Within r²SCAN, the recoil ejection of N from the surface of N/Mo(100) at a coverage of 15.2 atoms/nm² (kick along the outward normal to the N atom, which has 3 N-Mo bonds to the surface and is outermost, 0.79 nm² cell at 0 K) is found to have a mean length of its N-Mo bonds to the surface (before the kick) of 2.01 Å, a Bader charge of the kicked N (before the kick) of -1.19 e and a mean Bader charge of the Mo bonded to it (before the kick) of 1.17 e.